Computed values

r²SCAN gives a surface Si vacancy on Si-terminated WSi2(101) (C11b phase) (ideal cut, lowest-energy termination) (remark: not checked against measurements; this ideal face wouldn't be stable in equilibrium) a ν_0 along [010] from the Vineyard formula of 32 THz and a TS imaginary frequency, magnitude, [010] direction of 4.5 THz.